{"compound": "C at the Σ13 (510)[001] symmetric tilt grain boundary in bcc Mo", "system": "most stable interstitial site, one solute atom per 0.76 nm²", "method": "DFT (r2SCAN)", "remark": "this method missed its lab check", "E_seg relative to an interstitial site in bulk Mo (negative if bound) [eV]": -2.65}
{"compound": "interfacial B in the Mo(110)/N-TaN(0001) coincidence interface (N-terminated TaN, WC structure type)", "system": "lowest-energy interstitial site, 1 solute per 1.05 nm², 15:14 surface-cell coincidence, twist 0.4°, TaN strain 1.4% and -0.7%", "method": "DFT (r2SCAN)", "remark": "not checked against measurements; an idealized interface, with no sites tried inside the TaN", "E_seg relative to an interstitial site in bulk Mo (negative if bound) [eV]": -1.99}